Simulation summary

Al-doped Σ5 (001) twist grain boundary of fcc Rh, substitutional solute on the Rh site, 1.38 atoms nm⁻² by DFT-r2SCAN -> shortest Al-Rh distance 2.43 Å, Bader charge of the Al solute 2.08 e, expansion normal to the boundary, relative to the clean one -0.01 Å